First-principles data

* ilmenite NiTiO3, (0001) facet, 13.8 Å film: MACE-MPA-0 (machine-learned potential) surface energy γ 1.9 J/m^2